Computed values

In<sub>4</sub>Al<sub>2</sub>NAs<sub>5</sub> (P3m1), biaxially strained by -3% in the (0001) plane by PBE0 (remark: doubtful: the run may have ended in a false, metastable or unconverged electronic or spin state) → calculated band gap 0.6 eV
Al<sub>4</sub>SiO<sub>8</sub> (C2/m), biaxially strained by -3.6% in the (001) plane by DFT-HSE06 → calculated band gap 7.2 eV; vs expt.: unstrained Al4SiO8 (mullite, Pbam): band gap = 7.7 eV (single crystal, 2:1-mullite)
Ba<sub>2</sub>InP<sub>2</sub> (Cmc2<sub>1</sub>), +1.5% biaxial strain in (001), no Poisson relaxation by DFT (LDA) → calculated band gap 0.0 eV
BaSrY<sub>2</sub>O<sub>5</sub> (P-1), biaxially strained by +1.5% in the (001) plane by DFT-HSE06 → calculated band gap 4.6 eV
InCdSb (R3m) by DFT-HSE06 → calculated band gap 0.0 eV
Cd<sub>2</sub>HgMg<sub>2</sub>S<sub>4</sub>Se (C2), C2-type order, 61% pairs of dissimilar atoms by DFT-HSE06 → calculated band gap 0.5 eV
Cu<sub>2</sub>SrSnSe<sub>4</sub> (I-42m) by DFT-r2SCAN → calculated band gap 0.3 eV
Hf<sub>3</sub>VO<sub>8</sub> (P-4m2) by TPSS → calculated band gap 0.0 eV
Hg<sub>3</sub>Zn<sub>2</sub>S<sub>2</sub>Te<sub>3</sub> (Imm2) by TASK → calculated band gap 0.6 eV
Zr4Au4AlGa3 (P-43m), +3% uniaxial strain along [001] by DFT-HSE06 → calculated band gap 0.8 eV
Ag<sub>7</sub>Ga<sub>2</sub> (P-3m1), ε_[0001] = +1%, uniaxial by DFT-r2SCAN → calculated band gap 0.0 eV
TiWCSi (R3m), biaxially strained by +1.2% in the (0001) plane by DFT-r2SCAN → calculated band gap 0.0 eV
LiLu<sub>2</sub>NbO<sub>6</sub> (P2<sub>1</sub>/c), biaxially strained by +1.6% in the (010) plane by DFT-HSE06 → calculated band gap 5.2 eV
Sc<sub>2</sub>Fe<sub>2</sub>CoAl (C2/m), biaxially strained by -2% in the (100) plane by DFT-r2SCAN → calculated band gap 0.0 eV
sodium niobate (NaNbO<sub>3</sub>) (Pm-3m) by r2SCAN+D3(BJ) → calculated band gap 2.1 eV; vs expt.: optical gap = 3.29 eV (cubic, powder, polymerised gel synthesis, UV-visible absorption)
Nb<sub>5</sub>Sb (Cmmm) by DFT-HSE06 → calculated band gap 0.0 eV
Au2CdGeS3Te (Cm) by vdW-DF-cx → calculated band gap 0.0 eV
LaCuSeSO<sub>8</sub> (P3m1) by GW (G0W0@r2SCAN) → calculated band gap 2.4 eV
NbRu2Fe (P4/mmm) by MS1 → calculated band gap 0.0 eV
LiInPb2O6 (P-31m) by HSEsol → calculated band gap 0.8 eV
PbTa<sub>6</sub>C<sub>3</sub>Ge<sub>4</sub> (R3m) by DFT-PBEsol → calculated band gap 0.0 eV
C<sub>5</sub>H<sub>7</sub>N<sub>11</sub>O<sub>6</sub> (P-1) by DD-r2SCANH → calculated band gap 4.4 eV
Hf<sub>5</sub>Bi<sub>4</sub> (I4/m), biaxially strained by +0.8% in the (001) plane by r2SCAN+rVV10 → calculated band gap 0.0 eV
Sc<sub>2</sub>SbSe (Pmmn) by HSEsol → calculated band gap 0.0 eV